LuSCl in Pmmn, orbitals: Cl Lu S by r²SCAN+rVV10 => S s contribution to the monolayer valence band maximum 0.0 %, S p contribution to the monolayer valence band maximum 81 %, proportion of chlorine s states at the bottom of the conduction band of a free-standing single layer 0.0 %, relative Cl-p weight at the conduction band edge of the isolated layer 5 %, proportion of lutetium s states at the bottom of the conduction band of a free-standing single layer 12 %, Lu d-projected weight of the lowest unoccupied states in a free-standing layer 73 %